DD-r2SCANH with spin-orbit coupling gives Na2MoO4 (space group Fddd) a calculated band gap of 7.89 eV. Experimentally, Na2MoO4 (Fd-3m) has an optical gap of 4.57 eV (absorption edge from [F(R)hv]^2 plot, UV-Vis diffuse reflectance).
GW (G0W0 from r2SCAN) gives Zn(OH)2 (space group P212121) (start: r²SCAN) a calculated band gap of 6.06 eV.
HSE06 predicts that AlBa3N3 (space group P63/m) has a calculated band gap of 1.12 eV.
r2SCAN+rVV10 predicts that SnLaI (space group P-3m1) has a calculated band gap of 0.00 eV.
r2SCAN+rVV10 predicts that Ag2ZnBr4 (space group Fd-3m) has a calculated band gap of 1.90 eV.
HSE06+D3 predicts that AlTl2Se2Br (space group Cmme) has a calculated band gap of 1.97 eV.
r²SCAN predicts that RuNiY2 (space group Pm-3m) has a calculated band gap of 0.00 eV.
HSE06 predicts that Ag6Ba2S5 (space group P-1) has a calculated band gap of 1.59 eV.
DD-r2SCANH with spin-orbit coupling predicts that TiSrF6 (space group R-3m) has a calculated band gap of 9.50 eV.
HSE06 predicts that TiCrO5 (space group P4/n) has a calculated band gap of 2.50 eV.
HSE06 gives ThSnF8 (space group P4bm) a calculated band gap of 4.18 eV.
HSE06 predicts that SrSnS3 (space group Pnma) has a calculated band gap of 1.58 eV.
r2SCAN+U gives Bi2CeO4S (space group P4/mmm) a calculated band gap of 0.91 eV.
r²SCAN gives InCu2Yb2 (space group P4/mbm) a calculated band gap of 0.00 eV.
HSE06 gives alpha-Na3SbS4 a calculated band gap of 3.10 eV.
HSE06 gives GaBe4SbTe4 (space group Imm2) a calculated band gap of 1.80 eV.